{"compound": "manganese rhodium selenide (Mn2RhSe4)", "space_group": "Cm", "method": "r²SCAN", "magnetic moment [μB/atom]": 0.00}